Simulation summary

- monoclinic ScAs₃S₆ (P2₁/m): PBE0-1/3 theoretical maximum gap around the Fermi energy 2.316 eV, theoretical energy separation between the highest filled and lowest empty states 2.316 eV